Simulation summary

Crystal; Symmetry; System; Theory; Remark; Result
o-hafnium oxide; #29; point defect v_O, 4-fold Hf-coordinated O site, mean distance 2.18 Å, total magnetic moment 1 μB for q = -1 and 0 μB for q = -2; HISS; this method missed its lab check; "(−/2−) CTL above the VBM 6.28 eV; (−/2−) CTL below the CBM 0.69 eV"
4H-silicon carbide; #186; point defect Ta_i, total magnetization (μB): 1 for q = +4, 0 for q = +3; HSE06; "the same atoms are lower as another defect; an unsure charge correction"; "(4+/3+) CTL above the VBM 0.26 eV; (4+/3+) CTL below the CBM 2.88 eV"
ordered Hf0.5Zr0.5O2; #2; point defect Ge_Zr, atomically ordered alloy; r2SCAN with HSE06 band edges + a polaron self-interaction correction; "a charge may not be stable; the host's gap may be too narrow; the carriers probably lie mostly on the host's atoms"; "(+/0) CTL above the VBM 0.80 eV; (+/0) CTL below the CBM 4.58 eV"
alpha-Si3N4; P31c; interstitial Fe; DD-RSH-CAM; "a lower state may be missing; less sure for a partly filled d or f shell; this method missed its lab check"; "(2+/+) CTL above the VBM 3.45 eV; (2+/+) CTL below the CBM 3.80 eV; (+/−) CTL above the VBM 5.79 eV; (+/−) CTL below the CBM 1.46 eV; (−/3−) CTL above the VBM 6.35 eV; (−/3−) CTL below the CBM 0.90 eV"